Calculations on a Mn atom occupying a Ni lattice site in Al2NiRu in Fm-3m (1 in 8) with rev-vdW-DF2 yield a DOS near EF (about ±0.4 eV) of 0.427 states/eV per atom.